Formula  System  Method  Remark  Core-level Cu 2p3/2 binding energy (from the Fermi level, calibrated to one measured line) [eV]  Core-level Cu 2p3/2 binding-energy shift (relative to the substrate's own line) [eV]  Initial-state part of the Cu 2p3/2 shift (relative to the substrate's own line) [eV]  Final-state (screening) part of the Cu 2p3/2 shift (relative to the substrate's own line) [eV]
bare Cu(111) slab  surface Cu atom (bonded to H and 9 Cu; level with the adsorbate-free surface's top heavy atom; one of 3 alike) beside reacted SiH3(NiPr2) (split into C6H16NSi (on Cu) and H (on Cu)), coverage 1.14 per nm²  r²SCAN ΔSCF on r²SCAN+rVV10 geometries  its lab check passed, but had no case like this; other products may be lower  932.69  -0.11  -0.19  0.08